Computed values

DFT-LDA gives Te substituting for As in a sheet of Fe2AsI (25% Te) (remark: doubtful) a work function of 5.22 eV.
HSE06 hybrid DFT predicts that ordered Zn₀.₅Cd₀.₅O (space group P4̄m2) (remark: doubtful: it includes the strain energy of another functional's geometry) has an energy of mixing from ZnO and CdO in the F-43m structure of 27.11 meV/atom.
r2SCAN+D3(BJ) gives Al4MgZnO8 (space group F-43m) (remark: doubtful) a hole mass (harmonic mean over directions) of 1.105 m_e.
PET-OMat-S (machine-learned potential) gives Ga2Al3P4As (space group R3m) (remark: without LO-TO splitting) a highest zone-center phonon of 442 cm-1.
RPBE predicts that the (001) surface of marcasite FeTe2 (space group Pnnm) (9.6 Å film) (remark: doubtful) has a density of states within about 0.2 eV of the Fermi level of 0.753 states/eV per atom.
optB88-vdW gives the (001) surface plane of ordered Zr₀.₂Ti₀.₈N (space group Immm) (film thickness 15.2 Å) a work function of 2.90 eV.
DFT (PBEsol) predicts that a neutral Ni-on-As antisite (site 3 of 4) in Co3Ni3P2As4 (space group Cm) (24-atom cell) has a mean outward shift of the defect site's first shell of neighbours of 0.193 Å and a largest shift of a host atom of 0.680 Å.
TPSS predicts that CoCu (space group P4/mmm) (remark: doubtful: it includes the strain energy of another functional's geometry) has an energy of mixing from Cu and Co in the Fm-3m structure of 153.8 meV/atom.
PET-OMat-S (machine-learned potential) gives TiTaGe2Si2 (space group F222) a volume of 15.4 Å³/atom.
HSE06@PBE predicts that the (001) surface plane of I₂Pb (space group P4₂/mnm) (film thickness 7.1 Å) has an electron affinity of 3.76 eV.
DFT (PBEsol) gives palladium at the copper position in Cu₂FeS₄Sn (space group Fmm2) (1 in every 8 substituted) a lattice constant a of 7.606 Å, a lattice constant b of 7.616 Å, a lattice constant c of 10.53 Å, a mean distance from the doped site to its 4 nearest neighbours of 2.354 Å and a change in volume per atom of 0.356 %.
DFT (PBE) predicts that the (101̄0) surface plane of AsIn₆P₂Sb₃ (space group P31m) (film thickness 13.4 Å) has a mean distance to the nearest neighbour of 2.655 Å, a distance between the film's outermost nuclei of 12.28 Å and a shortest distance between two atoms of 2.528 Å.
r2SCAN meta-GGA predicts that the neutral germanium vacancy in GeRh (space group Pnma) (germanium-rich, 32 atoms/cell) has a formation energy of 3.00 eV.
r2SCAN meta-GGA gives the (010) surface of HfZrO4 (space group Pc) (10.5 Å film) a mean distance to the nearest neighbour of 2.009 Å, a distance between the film's outermost nuclei of 10.14 Å and a shortest distance between two atoms of 1.983 Å.
r2SCAN meta-GGA gives the (112̄0) surface plane of Al₄As₂PSb (space group P3m1) (film thickness 8.2 Å) a theoretical band gap of 1.64 eV.
DFT (PBEsol) gives BiCsO₃ (space group Pm3̄m) a density of states within about 0.4 eV of the Fermi level of 0.457 states/eV per atom, a shear modulus (Hill average) of 66.36 GPa, a Young's modulus (Hill average) of 159.2 GPa, an elastic constant C11 of 193.1 GPa, an elastic constant C12 of 36.10 GPa and an elastic constant C44 of 59.30 GPa.
DFT (PBEsol) predicts that the neutral tellurium vacancy in Cd₄S₂SeTe (space group R3m) (32-site supercell) has a mean outward shift of the defect site's first shell of neighbours of -0.346 Å and a largest shift of a host atom of 0.653 Å.
DFT (PBEsol) predicts that magnesium at the cadmium position (12-fold site) in Cd₁₃K (space group Fm3̄c) (1 in every 26 substituted) (remark: doubtful: the k-mesh, or the interpolation on it, may be too coarse) has a density of states within about 0.4 eV of the Fermi level of 0.227 states/eV per atom.
r2SCAN meta-GGA gives phosphorus at the sulfur position in ordered WS₀.₅Se₁.₅ (space group P3m1) (1 in every 4 substituted) (remark: doubtful: it includes the strain energy of another functional's geometry) a substitution energy of 1.67 eV.
r2SCAN meta-GGA gives nitrogen at the oxygen position in stishovite (O₂Si) (doped at 1 in 16, biaxially strained by +1% in the (001) plane) a net spin moment of the cell of 1 μB and a largest spin moment on one atom of 0.597 μB.
PET-OMat-S (machine-learned potential) predicts that the (111) surface of AuCu3-type ScIn3 (space group Pm-3m) (7.7 Å film) has a surface energy of 0.55 J/m2.
DFT (PBEsol) predicts that the (001) surface plane of Si₂V (space group Fddd) (film thickness 12.5 Å) (remark: doubtful: it includes the strain energy of another functional's geometry) has a surface energy of 2.25 J/m2.
HSE06@PBE predicts that the (0001) surface plane of β-N₄Si₃ (film thickness 4.4 Å) has an electron affinity of 4.15 eV. When N4Si3 (amorphous) is measured, the electron affinity is 2.1 eV.
DFT (PBEsol) gives lead at the lithium position in rock-salt HLi (1 in every 27 substituted) a lattice constant a of 4.071 Å, a mean distance from the doped site to its 6 nearest neighbours of 2.302 Å and a change in volume per atom of 6.950 %.